Computed values

formula  space group  case  method  remark  result
amorphous In-Zn oxide (In:Zn = 1:2)  -  O atom (bonded to 2 In and 1 Zn at 1.95 to 2.10 Å), defect-free, quenched sample 7  r2SCAN  such values missed their lab check; a learned potential made the glass  ¹⁷O quadrupolar coupling constant C_Q 4.86 MHz; EFG tensor asymmetry 0.75
hydroxylated wurtzite ZnO(0001) (5.6 bridging OH/nm²)  -  surface O atom (bonded to 2 Zn, and to Sn of the adsorbate; 0.2 Å above the adsorbate-free surface's top heavy atom) beside the adsorbed product of the step O-H* + Sn(OMe)4 → O-Sn(OMe)3* + MeOH, areal coverage of 0.92 per square nanometer  r2SCAN ΔSCF on r2SCAN+rVV10 geometries  its lab check passed, but had no case like this; the slab has an unscreened polarization field; the slab's own field lowers the top's lines by roughly 0.2 eV against the substrate's; the product may have lower forms  O 1s BE (vs. E_vac of the adsorbate-free surface, one-point calibration to experiment) 532.75 eV; O 1s relative binding energy (substrate line set to zero) -0.53 eV; initial-state contribution to the substrate-referenced oxygen 1s binding-energy shift -0.59 eV
bare rhodium (111) substrate  -  band of the rock of CH3 bonded to C (mixed with the twist of CH2 bonded to C and Rh; the 4th highest in wavenumber of 4 such; one mode per cell) at the reacting site after the step ZnEt2 → ZnEt* + Et*, simulation cell of 1.0 nm²  rev-vdW-DF2  not checked against measurements; the product may have lower forms  I_IR per cell (E ⊥ surface) 0.0 km/mol
otherwise H-covered germanium(001)-2×1, strained by −1.5% in-plane  -  reaction Cl* + H* → HCl(g) (recombinative desorption) at neighbouring atoms of two dimers in one row (Ge-Cl and Ge-H), surface supercell of 2.48 nm²  HSE06-D3(BJ)//r2SCAN+rVV10 with a ωB97M-V cluster correction  r2SCAN+rVV10 missed its lab check on barriers; no saddle was found  activation energy 2.45 eV; E_a,overall incl. desorption (largest energy increase from any state to a later one) 2.45 eV
ferroelectric Pca2_1 ZrO2(111) film sandwiched between Ru(0001) electrodes under short-circuit conditions  -  6 cation planes thick, hcp Ru strained to fit the film, abrupt single-domain model, polarization counted from cubic fluorite, polarized from bottom to top, with one O vacancy just above cation plane 5 from the bottom (by its place in the cubic fluorite), on a site that is fourfold in the bulk, one per 46 Å², neutral cell  PBEsol with a finer k-mesh on r2SCAN+rVV10 geometries  not checked against measurements  ΔE_vac (ref. O2, 0 K, uncorrected) 5.49 eV
elementary step SiH2Cl2* → SiH2Cl* + Cl* on the F-precovered (5.1 per nm²) Si-terminated IrSi(011) surface, axes b < a < c  -  A = 1.57 nm²  harmonic transition-state theory on r2SCAN+rVV10//rev-vdW-DF2  the same calculation in rev-vdW-DF2 missed its lab check on clean surfaces' barriers; it may split as it lands; only an estimate, as no saddle converged  log10 of the rate constant of the forward reaction in s⁻¹ at 200 °C 4.7; log10 of the rate constant of the forward reaction in s⁻¹ at 300 °C 6.0; log10 of the rate constant of the forward reaction in s⁻¹ at 400 °C 7.0
the aqueous cleavage of the Ge-Ge bond of Ge(GeH3)(OH)2-GeH3 (a cluster model of germanium) by water  -  2 further explicit waters, in pure water, direct path with no adduct  PBE0-D3(BJ)/SMD//B3LYP-D4  this method missed its lab check; ωB97M-V's barriers for Ge and SiGe are far above those from measured etch rates  ΔG‡(25 °C, largest rise from reactants or any earlier minimum) 141.3 kJ/mol; base-10 logarithm of the per-bond Eyring rate (s⁻¹) in neat water at 25 °C -12.0
O vacancy near the SiO2/polar-Al0.25Ga0.75N interfaces  -  1.1 Å into the amorphous SiO2 from interface 2, the N face, (000-1), of Al0.25Ga0.75N against SiO2, total charge 0, reaction: Si-Si + a free H atom → Si• + H-Si, or a bridge of H  RPBE + transition-state theory with a kT/h prefactor  one path at one site in one model; not checked against measurements  log10(k_forward [s⁻¹]), ZPE included, at 125 °C 9.6; log10(k_forward [s⁻¹]), ZPE included, at 400 °C 11.2; zero-point-corrected log10 of the reverse reaction rate in s⁻¹ at 125 °C -3.1; zero-point-corrected log10 of the reverse reaction rate in s⁻¹ at 400 °C 3.7
amorphous indium gallium zinc oxide with an atomic ratio of In:Ga:Zn = 2:3:1  -  O atom (bonded to 1 In and 2 Ga; 2.72 Å from the defect) at an O vacancy holding two H (charge 0; as two H on metals; the missing O was bonded to 2 In and 2 Ga; nearest metals Ga at 2.2 Å, In at 2.3 Å, In at 2.4 Å, Ga at 2.5 Å and In at 3.4 Å)  LAK on r2SCAN geometries  such values missed their lab check; a learned potential made the glass  ¹⁷O quadrupolar coupling constant C_Q -4.42 MHz
a single Pb adatom on Hf(0001)  -  -  PBEsol  -  minimum adatom–Hf distance at the TS of the lowest-barrier hop 3.00 Å; perpendicular height at the transition state for the most favourable hop, referenced to the clean surface's highest atom 2.43 Å; absolute value of the Hirshfeld-projected spin moment on the adatom, easiest-hop TS 0.00 μ_B
a-Al2O3/a-InGaZn4O7 stack  -  Zn atom (bonded to 4 O at 1.94 to 2.14 Å; 2.8 Å from the defect's centre; 0.4 Å into the amorphous InGaZn4O7 from the interface) at an O vacancy with added F (charge +1; 1.0 Å into the amorphous InGaZn4O7 from the interface) in a stack  PBEsol ΔSCF on HSE06 geometries  atoms' shifts narrowly missed their lab check; one small model of the interface; includes a wider rearrangement of the stack  core-level shift (CLS) of Zn 2p from its mean binding energy inside the pristine (defect-free) amorphous InGaZn4O7 1.06 eV; initial-state term of the Zn 2p XPS chemical shift, measured from the mean peak position within the amorphous InGaZn4O7 layer of the model without the defect 0.91 eV; core-hole relaxation contribution to the Zn 2p chemical shift vs. the defect-free a-InGaZn4O7 interior average 0.15 eV
2H-WSe2  P6_3/mmc, hexagonal  hydrogen–oxygen complex (H_{i}–O_{Se}), 2H polytype, at the measured lattice, charge +1, C3v symmetry, local vibrational mode: the 2nd highest of 4, a bend or wag of H across its bond to O, 2-fold degenerate  RPBE  -  harmonic wavenumber 762 cm⁻¹
[Cu(C5H10NO2S)(H2O)2](aq)  -  tetrahedral, singlet, ligand bound by 1 amine N and 1 thioether S; ligand, in any protonation state: L-methioninate  B3LYP-D4/C-PCM with 12 explicit outer waters  -  average bond distance between Cu and the amine N of the ligand 2.108 Å; mean bond length from Cu to the ligand's thioether S 2.271 Å; mean Cu–O(water) bond distance 2.191 Å; number of H-bonds donated by the solute to the outer waters 2; number of H-bonds accepted by the solute from the outer waters 4
fcc Ni  -  diffusion of nickel-site germanium via nickel vacancies, path: the lowest for long-range travel  RPBE  this method missed its lab check  pressure derivative of the migration barrier, dE_m/dP 2.0 Å^3; dE_m/dε for in-plane biaxial strain, (111) plane (ε > 0 in tension, min. over orientations) -37 meV/%; biaxial strain sensitivity of the activation energy for migration, (111) plane, tension positive, signed maximum over orientations -19 meV/%; (∂E_m/∂ε)_min over orientations, uniaxial stress along [100], tension positive -72 meV/%; maximum strain derivative of the migration barrier over orientations, uniaxial stress along [100] (tensile strain positive) 26 meV/%
non-crystalline Ga-Zn oxide of metal composition Ga:Zn = 2:1  -  Zn atom (bonded to 4 O at 1.88 to 2.14 Å), quenched structure 4, no defects  r2SCAN  such values missed their lab check; a learned potential made the glass  C_Q(⁶⁷Zn) 29.8 MHz; EFG tensor asymmetry 0.85
N vacancy near the interface of pseudomorphic Al0.25Ga0.75N on GaN(0001)  -  1.0 Å into the Al0.25Ga0.75N from interface 1, the Ga face, (0001), of GaN against Al0.25Ga0.75N  HISS  one site in one model; the same calculation in HSE06 missed its lab check  +3/+1 trap level above the GaN valence band edge 0.91 eV; +1/0 trap level above the GaN valence band edge 3.65 eV; 0/-1 trap level above the GaN valence band edge 3.70 eV
gaseous TiCpCl  -  name: chloro(cyclopentadienyl)titanium  G0W0@ωB97X-D3(BJ)//ωB97X-D3(BJ)  not checked against measurements  BE of occupied level 7 (levels counted from the highest, degeneracies grouped) 13.7 eV; BE of occupied level 8 (levels counted from the highest, degeneracies grouped) 13.9 eV; BE of occupied level 9 (levels counted from the highest, degeneracies grouped) 14.3 eV; BE of occupied level 10 (levels counted from the highest, degeneracies grouped) 18.1 eV; BE of occupied level 11 (levels counted from the highest, degeneracies grouped) 18.5 eV; BE of occupied level 12 (levels counted from the highest, degeneracies grouped) 23.1 eV
Hf0.5Zr0.5O2 in the tetragonal P42/nmc structure with Y replacing 12.5% of the cations, charge-balanced by vacancies on 3.12% of the O sites  -  epitaxially strained to the (001) plane of the polar phase at +2% biaxial strain, in its own lowest-energy orientation, single Hf14Zr14Y4O62 SQS  HSE06 on r2SCAN+rVV10 geometries  the same calculation in r2SCAN+rVV10 missed its lab check; the tetragonal cell is distorted, and is tetragonal only on average  energy difference from the polar Pca2_1 film, E − E_film(Pca2_1) 12.4 meV per formula unit
hydroxylated α-cristobalite SiO2(101) (single silanols, 4.9 OH/nm²)  -  loss peak (mostly the umbrella of CH3 bonded to Si) in the infrared difference spectrum (after less before, reacting groups only, field normal to the surface, 20 cm-1 line width) of the step O-SiMe3* + [AlMe2(OiPr)]2 → O-Al2Me3(OiPr)2* + SiMe4 (earlier: SiMe3(NMe2) binds at O-H and loses NMe2 as HNMe2), simulation cell of 1.6 nm²  r2SCAN+rVV10  not checked against measurements; the product may have lower forms  decrease in IR intensity per cell (single-line equivalent, matched by peak height) 16 km/mol
gallium nitride (GaN)  P6_3mc, hexagonal  interstitial Na atom at an edge-type threading dislocation (a-type), Burgers vector 1/3⟨11-20⟩, line along [0001], glide plane (1-100), core structure: 5/7 ring, one defect per 10.4 Å of line  r2SCAN  -  shortest interatomic distance from Na in the bulk crystal (charge state +1) 2.13 Å; q_Löwdin(Na), bulk, defect charge +1 0.87 e
clean (111) surface of Pt  -  reaction SiH4 → SiH3* + H* (dissociative adsorption), surface supercell of 1.07 nm²  RPBE//r2SCAN+rVV10  not checked against measurements; its electronic state is in doubt  energy of the product at the best site found, relative to the separated reactants -1.03 eV
4H-SiC  -  beryllium–boron complex (Be_{Si}–B_{Si}), 4H polytype, charge -1, C1 symmetry, local vibrational mode: the 3rd highest of 3, mostly of atoms other than the defect's B and Be, in a phonon gap  r2SCAN  its lab check passed, but had no case like this  harmonic wavenumber 708 cm⁻¹; harmonic wavenumber for ¹²C → ¹³C isotopic substitution at a site 1.80 Å from the Be atom of the defect 698 cm⁻¹
fluorinated bixbyite Y2O3(111), with 9.3 F per nm²  -  etch step *YF3 + *O + HF(g) + H2O(g) → *YF3-F + *O-H + H2O(g) (HF splitting its H-F bond over YF3 and O, with H2O as the proton's relay), 1.94 nm² cell  HSE06-D3(BJ)//r2SCAN+rVV10  not checked against measurements; the surface has many forms, and lower ones may exist  forward barrier from the adsorbed state 0.98 eV; barrier height relative to the separated reactants -0.44 eV; transition-state energy relative to the adsorbed products 0.55 eV
O dangling bond on a single Si near the SiO2/Si(001) interface (model 3)  -  5.3 Å into the amorphous SiO2 from interface 1, total charge 0, reaction: O-H + H′2 → O-H′ + HH′  HISS  one path at one site in one model; the products have a lower arrangement; the same calculation in HSE06 missed its lab check  final-state energy minus the summed energies of the separate neutral passivated site and gas-phase H2 molecule 0.04 eV